Computed values

[DFT-LDA] ordered W₀.₅Mo₀.₅Se₁.₅Te₀.₅ [P3m1], neutral vacant W site, supercell size: 24 atoms (remark: doubtful: the moment doesn't fit the electron count, so bands are partly filled on this k-mesh): computed HOMO-LUMO gap = 0.000 eV
[DFT-LDA] Y₂Se₂HI [Pmm2]: computed HOMO-LUMO gap = 0.103 eV
[rev-vdW-DF2] ScGe2SbTe5 [P3m1], B substituting for Ge (site 2 of 2), 1 in 8 (remark: doubtful: the moment doesn't fit the electron count, so bands are partly filled on this k-mesh): computed HOMO-LUMO gap = 0.000 eV
[DFT-LDA] TiSn₃Se₈ [P-3m1], neutral vacant Sn site (site 2 of 2), supercell size: 36 atoms: computed HOMO-LUMO gap = 0.000 eV